DFT results

compound; case; theory; remark; free-surface segregation energy of a solute from a substitutional site in bulk Cu to the Cu fracture surface (negative if bound) [eV]
Te at the coincidence interface of Cu(111) with Ru(0001); one solute atom per 0.72 nm², matched at 13:12 surface cells, rotated by 16.1°, Ru strained by -2.7% and -2.7%; r2SCAN; "not checked against measurements; an idealized interface, with no sites tried inside the Ru; the conductor would break within itself first"; -2.78